| formula | case | method | remark | C_Q (e²qQ/h) of ⁷¹Ga [MHz] |
|---|---|---|---|---|
| melt-quenched amorphous InGaZnO4 (quench rate 3 K/ps) | Ga atom (bonded to 4 O; 3.85 Å from the defect) at an O vacancy (charge +2; the missing O was bonded to 2 Ga and 1 Zn; nearest metals Ga at 1.9 Å, Ga at 2.0 Å, Zn at 2.7 Å, Zn at 2.8 Å and Zn at 3.2 Å) | HSE06 on r2SCAN geometries | such values missed their lab check; a learned potential made the glass | -18.0 |